Simulation summary

## C₁₄H₁₂MnN₂O₆ [#14]
r2SCAN+rVV10 results
mean Bader charge on nitrogen atoms: -0.51 e
mean Bader charge on hydrogen atoms: 0.27 e
mean Bader charge on manganese atoms: 1.62 e
mean Bader charge on carbon atoms: 0.28 e
mean Bader charge on oxygen atoms: -1.28 e